Simulation summary

r²SCAN gives vacancy-mediated migration of antimony in hexagonal hafnium metal (Hf) (P6_3/mmc) (on Hf's site, paired with a vacancy of Hf) a local magnetic moment on Sb in the transition state of 0 μ_B, a transition-state relaxation volume of -11.2 Å³ and a minimum Sb-Hf distance at the transition state of 3.07 Å.